Calculations on cubic ordered Hg<sub>0.25</sub>Zn<sub>0.75</sub>Se(1 1 0) [No. 215] with LDA yield an E<sub>surf</sub> of 0.4 J/m^2.
With r2SCAN, we obtain for the (100) surface of Zr2Ni6Cu [C2/m] (no spin) an E<sub>surf</sub> of 2.3 J/m^2.
With r2SCAN, we obtain for triclinic PdSi<sub>29</sub>N<sub>40</sub>(0 0 1) [No. 1] (remark: may be polar) an E<sub>surf</sub> of 2.3 J/m^2.
Calculations on orthorhombic NdGaTe<sub>2</sub>(1 3 1) [No. 63] with r²SCAN+rVV10 yield an E<sub>surf</sub> of 0.7 J/m^2.
Calculations on hexagonal Nb<sub>2</sub>ReMn<sub>3</sub>(10-11) [No. 194] with r2SCAN yield an E<sub>surf</sub> of 2.6 J/m^2.
With r2SCAN, we obtain for tetragonal NiIr<sub>14</sub>(0 0 1) [No. 136] (non-spin-polarized) (remark: perhaps lowered by a distortion) an E<sub>surf</sub> of 1.7 J/m^2.
Calculations on the (0001) surface of Ti3InC2 [P63/mmc] with r2SCAN yield an E<sub>surf</sub> of 1.8 J/m^2.
With r2SCAN, we obtain for monoclinic Cu<sub>16</sub>Cd<sub>7</sub>SnSi<sub>8</sub>S<sub>32</sub>(1 0 0) [No. 8] an E<sub>surf</sub> of 0.2 J/m^2.
Calculations on the (331) surface of CeB12 [Fm-3m] with r2SCAN yield an E<sub>surf</sub> of 2.9 J/m^2.
Calculations on the (411) surface of Ga15PN16 [Im-3m] with r2SCAN yield an E<sub>surf</sub> of 0.6 J/m^2.
Calculations on monoclinic ordered Ga<sub>0.125</sub>Al<sub>0.875</sub>N(0 1 0) [No. 8] with r2SCAN yield an E<sub>surf</sub> of 3.3 J/m^2.
With r²SCAN+rVV10, we obtain for the (010) surface of SrHgSiSe4 [Ama2] an E<sub>surf</sub> of 0.5 J/m^2.